{"formula": "ordered Cd₀.₅Hg₀.₅S", "sg": "P4̄m2, no. 115", "case": "-1.5% equibiaxial strain in (001)", "xc": "PBEsol", "average volume per atom [Å³/atom]": 25}
{"formula": "Sn₃SeTe₂", "sg": "I4/mmm, no. 139", "xc": "PBEsol", "average volume per atom [Å³/atom]": 30}
{"formula": "Mo₃VS₆Se₂", "sg": "Pm, no. 6", "xc": "r2SCAN+D3(BJ)", "average volume per atom [Å³/atom]": 18}
{"formula": "InZn₂Sc₃O₈", "sg": "Cm, no. 8", "case": "+1% equibiaxial strain in (010)", "xc": "PBE", "average volume per atom [Å³/atom]": 13}